Calculated properties

With r2SCAN, we obtain for MnNi6Ir2 (P-1) an average volume per atom of 11.8 Å3/atom.